Computed values

| Crystal | Case | Theory | Remark | Average Bader charge per cation in cation layer 1 from the higher-E_vac surface [e] | Average Bader charge per cation in cation layer 2 from the higher-E_vac surface [e] | Average Bader charge per cation in cation layer 3 from the higher-E_vac surface [e] | Average Bader charge per cation in cation layer 4 from the higher-E_vac surface [e] | Average Bader charge per cation in cation layer 5 from the higher-E_vac surface [e] | Average Bader charge per cation in cation layer 6 from the higher-E_vac surface [e] |
|---|---|---|---|---|---|---|---|---|---|
| freestanding (011)-oriented monoclinic HfO₂ (P21/c) thin film with a thickness of 8 cation layers | each face with 3 extra O in peroxide form per 37 Å² surface cell | r2SCAN+rVV10 | not checked against measurements | 2.59 | 2.64 | 2.66 | 2.65 | 2.65 | 2.66 |